Computed values

DFT (PBE) gives a (11-20) slab of CdMnTe2 (R3m, #160) (film thickness 9.2 Å) (remark: not the ground state) a net magnetic moment of 1.2 μB/atom.
r2SCAN meta-GGA predicts that a F_i^0 center in HInO2 (Pmn21, #31) (supercell of 32 atoms) has a net spin moment of the cell of 1 μB and a largest spin moment on one atom of 0.309 μB.
HSE06 hybrid DFT gives a (1 0 0) slab of Hg2MgSTe2 (Imm2, #44) (film thickness 6.7 Å) a calculated band gap of 1.4 eV.
DFT (PBEsol) predicts that Ge2Se3S (C2, #5) has a mean distance from Se to its 2 nearest neighbours of 2.373 Å and a mean distance from S to its 2 nearest neighbours of 2.241 Å.